Computed values

Within DFT (PBE), SnSiC₂ (P6₃mc, no. 186) (applied [11̄00]–[0001] shear of +1.5%) (remark: doubtful) is found to have an electron effective mass of 0.32 m₀.
Within revPBE, ScAlO3 (R32) (at 8 GPa) is found to have an electron effective mass of 1.91 m₀.
Within PBEsol+D3(BJ), Na₂Ba₂H₃F₃ (P4̄m2, no. 115) (at p = 6 GPa) is found to have an electron effective mass of 0.89 m₀.
Within DFT (PBE), cubic La2O3 (Ia-3) is found to have an electron effective mass of 0.67 m₀.
Within DFT (PBE), Sr₂HfTiO₆ (P4/m, no. 83) (-1.5% (001) biaxial strain) is found to have an electron effective mass of 0.68 m₀.
Within DFT-LDA, SnO (Cmce, no. 64) is found to have an electron effective mass of 0.26 m₀.
Within DFT (PBE), RbScO₂ (P6₃/mmc, no. 194) (-3% (0001) biaxial strain) is found to have an electron effective mass of 0.62 m₀.
Sc₂InN₃ (Immm, no. 71) (-3% [010] uniaxial strain) was studied in DFT (PBEsol), where its electron effective mass equals 0.41 m₀.
Within r2SCAN meta-GGA, CdZnHf₄O₁₀ (Amm2, no. 38) is found to have an electron effective mass of 0.50 m₀.
cubic LiI was studied in GLLB-SC (remark: doubtful), where its electron effective mass equals 0.30 m₀.
CdZnSe₂ (P4̄m2, no. 115) (+1% (001) biaxial strain) was studied in r2SCAN meta-GGA, where its electron effective mass equals 0.11 m₀.
InGa₃Al₂P₆ (P3m1, no. 156) was studied in DFT (PBEsol), where its electron effective mass equals 0.38 m₀.
MgSn₃O₄ (P4mm, no. 99) (in the CdSn₃O₄ lattice) was studied in DFT-LDA, where its electron effective mass equals 0.45 m₀.
Ti₃ZrO₈ (P4̄m2, no. 115) (in the Hf₃ZrO₈ lattice) was studied in r2SCAN meta-GGA, where its electron effective mass equals 0.90 m₀.
Within r2SCAN meta-GGA, In3GaP4 (Pmm2) (+3% biaxial strain in the (001) plane, other dimensions held) is found to have an electron effective mass of 0.07 m₀.
BaCa₂Sb₂ (P3̄m1, no. 164) was studied in DFT (PBE), where its electron effective mass equals 0.46 m₀.